Computed values

[GGA-PBE] yttrium aluminum nitride YAlN₂ (R3̄m): density = 5.162 g/cm3, mean nearest-neighbour distance = 2.219 angstrom, lattice constant a = 3.222 angstrom, length of lattice vector c = 15.45 angstrom, average distance from the Al site to its 6 nearest neighbors = 2.172 angstrom